{"compound": "LaMg₂AuGe", "space_group": "I4mm, no. 107", "method": "r²SCAN", "single-crystal elastic constant C11 [GPa]": 123, "single-crystal elastic constant C12 [GPa]": 41.3, "single-crystal elastic constant C13 [GPa]": 46.6, "single-crystal elastic constant C33 [GPa]": 122, "single-crystal elastic constant C44 [GPa]": 42.2, "single-crystal elastic constant C66 [GPa]": 46.7}
{"compound": "AmS₂Cl₂", "space_group": "C2/m, no. 12", "method": "r2SCAN+rVV10", "single-crystal elastic constant C46 [GPa]": -0.5}
{"compound": "WCoNi", "space_group": "Imm2, no. 44", "method": "r²SCAN", "single-crystal elastic constant C11 [GPa]": 308, "single-crystal elastic constant C12 [GPa]": 298, "single-crystal elastic constant C13 [GPa]": 172, "single-crystal elastic constant C22 [GPa]": 313, "single-crystal elastic constant C23 [GPa]": 194, "single-crystal elastic constant C33 [GPa]": 457}
{"compound": "CaPd₃Au₂", "space_group": "P6/mmm, no. 191", "method": "r²SCAN", "single-crystal elastic constant C11 [GPa]": 170, "single-crystal elastic constant C12 [GPa]": 85.4, "single-crystal elastic constant C13 [GPa]": 84.9, "single-crystal elastic constant C33 [GPa]": 253, "single-crystal elastic constant C44 [GPa]": 40.7}
{"compound": "SrRuF₆", "space_group": "C2, no. 5", "method": "r²SCAN", "single-crystal elastic constant C46 [GPa]": 6.3}
{"compound": "Zr₃GeSi", "space_group": "Cmmm, no. 65", "method": "r²SCAN", "single-crystal elastic constant C11 [GPa]": 252, "single-crystal elastic constant C12 [GPa]": 85.4, "single-crystal elastic constant C13 [GPa]": 86.8, "single-crystal elastic constant C22 [GPa]": 243, "single-crystal elastic constant C23 [GPa]": 88.8, "single-crystal elastic constant C33 [GPa]": 195}
{"compound": "Zn₃GeTe₂F₆", "space_group": "C2, no. 5", "method": "r²SCAN", "single-crystal elastic constant C44 [GPa]": 30.7, "single-crystal elastic constant C55 [GPa]": 20.8, "single-crystal elastic constant C66 [GPa]": 21.4, "single-crystal elastic constant C15 [GPa]": 17.3, "single-crystal elastic constant C25 [GPa]": 3.0, "single-crystal elastic constant C35 [GPa]": 5.0}
{"compound": "Cu₂InSe₂S", "space_group": "Cc, no. 9", "method": "r²SCAN", "single-crystal elastic constant C46 [GPa]": -8.0}
{"compound": "Hf₃Zr₃AlBi₂", "space_group": "P6̄2m, no. 189", "method": "r²SCAN", "single-crystal elastic constant C11 [GPa]": 194, "single-crystal elastic constant C12 [GPa]": 82.2, "single-crystal elastic constant C13 [GPa]": 66.8, "single-crystal elastic constant C33 [GPa]": 161, "single-crystal elastic constant C44 [GPa]": 64.3}
{"compound": "C24H18Cl4Mn2N12", "space_group": "P-1", "method": "r2SCAN+rVV10", "single-crystal elastic constant C44 [GPa]": 7.2, "single-crystal elastic constant C55 [GPa]": 7.0, "single-crystal elastic constant C66 [GPa]": 2.4, "single-crystal elastic constant C14 [GPa]": 2.5, "single-crystal elastic constant C15 [GPa]": 1.1, "single-crystal elastic constant C16 [GPa]": -0.5}
{"compound": "LaAg2Au2", "space_group": "C2/m", "method": "r²SCAN", "single-crystal elastic constant C46 [GPa]": -4.7}
{"compound": "Zn₂TeSe", "space_group": "R3m, no. 160", "method": "r2SCAN+rVV10", "single-crystal elastic constant C11 [GPa]": 101, "single-crystal elastic constant C12 [GPa]": 39.6, "single-crystal elastic constant C13 [GPa]": 34.4, "single-crystal elastic constant C33 [GPa]": 109, "single-crystal elastic constant C44 [GPa]": 23.5, "single-crystal elastic constant C14 [GPa]": -9.5}
{"compound": "Y2Ni2Si", "space_group": "C2/c", "method": "r²SCAN", "single-crystal elastic constant C46 [GPa]": 8.1}
{"compound": "Mg₂Cd₂TeSe₃", "space_group": "C2, no. 5", "method": "r2SCAN+rVV10", "single-crystal elastic constant C46 [GPa]": -0.1}
{"compound": "Ca₂Rh₃As₂", "space_group": "C2/m, no. 12", "method": "r²SCAN", "single-crystal elastic constant C46 [GPa]": 6.4}
{"compound": "SrV₃(BO₃)₄", "space_group": "P1, no. 1", "method": "r2SCAN+U", "single-crystal elastic constant C11 [GPa]": 375, "single-crystal elastic constant C12 [GPa]": 124, "single-crystal elastic constant C13 [GPa]": 117, "single-crystal elastic constant C22 [GPa]": 303, "single-crystal elastic constant C23 [GPa]": 100, "single-crystal elastic constant C33 [GPa]": 257}
{"compound": "Y₂RhAl₈", "space_group": "P4/mmm, no. 123", "method": "r²SCAN", "single-crystal elastic constant C11 [GPa]": 195, "single-crystal elastic constant C12 [GPa]": 37.9, "single-crystal elastic constant C13 [GPa]": 45.2, "single-crystal elastic constant C33 [GPa]": 194, "single-crystal elastic constant C44 [GPa]": 74.5, "single-crystal elastic constant C66 [GPa]": 62.0}
{"compound": "Cu₃CoF₈", "space_group": "P1, no. 1", "method": "r2SCAN+U", "single-crystal elastic constant C44 [GPa]": 13.0, "single-crystal elastic constant C55 [GPa]": 11.2, "single-crystal elastic constant C66 [GPa]": 13.7, "single-crystal elastic constant C14 [GPa]": 8.7, "single-crystal elastic constant C15 [GPa]": 1.3, "single-crystal elastic constant C16 [GPa]": -18.0}
{"compound": "Pd3Cu2Ag2", "space_group": "C2/m", "method": "r²SCAN", "single-crystal elastic constant C44 [GPa]": 76.5, "single-crystal elastic constant C55 [GPa]": 45.0, "single-crystal elastic constant C66 [GPa]": 52.9, "single-crystal elastic constant C15 [GPa]": -26.5, "single-crystal elastic constant C25 [GPa]": -5.4, "single-crystal elastic constant C35 [GPa]": 33.6}
{"compound": "Pd₃Zn₇", "space_group": "C2/m, no. 12", "method": "r²SCAN", "single-crystal elastic constant C46 [GPa]": 2.8}
{"compound": "La₂ZnMnO₆", "space_group": "C2/m, no. 12", "method": "r2SCAN+U", "single-crystal elastic constant C46 [GPa]": -26.7}
{"compound": "MgPd₅Se", "space_group": "P4/mmm, no. 123", "method": "r²SCAN", "single-crystal elastic constant C11 [GPa]": 193, "single-crystal elastic constant C12 [GPa]": 113, "single-crystal elastic constant C13 [GPa]": 118, "single-crystal elastic constant C33 [GPa]": 180, "single-crystal elastic constant C44 [GPa]": 60.7, "single-crystal elastic constant C66 [GPa]": 65.1}
{"compound": "AgAl(SO₄)₂", "space_group": "C2/m, no. 12", "method": "r²SCAN", "single-crystal elastic constant C44 [GPa]": 22.4, "single-crystal elastic constant C55 [GPa]": 17.6, "single-crystal elastic constant C66 [GPa]": 42.1, "single-crystal elastic constant C15 [GPa]": 17.9, "single-crystal elastic constant C25 [GPa]": 15.1, "single-crystal elastic constant C35 [GPa]": 20.8}
{"compound": "C₄H₁₁NO₂", "space_group": "P2₁/c, no. 14", "method": "r2SCAN+rVV10", "single-crystal elastic constant C44 [GPa]": 7.9, "single-crystal elastic constant C55 [GPa]": 7.7, "single-crystal elastic constant C66 [GPa]": 4.9, "single-crystal elastic constant C15 [GPa]": -3.8, "single-crystal elastic constant C25 [GPa]": -3.5, "single-crystal elastic constant C35 [GPa]": -4.9}